DFT results

## Ga2AuBi3 (space group P6/mmm), (11-20) surface plane, thickness t = 8.2 Å
PBE results
remark: doubtful: it includes the strain energy of another functional's geometry
γ_surf: 0.24 J m⁻²

## Na2Bi2SO3 (space group Imm2)
r2SCAN results
ΔH_f: -1.22 eV/atom

## PtAu (space group P4/mmm)
EAM (force field) results
volume: 17.0 A^3/atom

## Si9C8As (space group Cm), pair in the middle configuration
r2SCAN results
remark: doubtful
pair interaction energy (negative = attractive): -1.125 eV

## lautite (CuAsS), tellurium at the sulfur position (TeS), 1/8 substitution
r2SCAN+SOC results
remark: doubtful: it includes the strain energy of another functional's geometry
substitutional energy: 0.82 eV

## rutile SnO2 (space group P42/mnm), (001) surface plane, thickness t = 8.0 Å
revTPSS results
remark: doubtful: it includes the strain energy of another functional's geometry
γ_surf: 2.09 J m⁻²

## rock-salt VC (space group Fm-3m), titanium at the vanadium position (Ti_{V}), 12.5% Ti doping
r2SCAN results
density of states N(E) averaged over approximately E_F ± 0.4 eV: 0.495 states/eV per atom

## Ga3Al2AsSb4 (space group Cm), neutral antimony antisite on the aluminum site (SbAl) (next to 1 As and 3 Sb), cell size N_atoms = 30
LDA results
density of states N(E) averaged over approximately E_F ± 0.4 eV: 0.116 states/eV per atom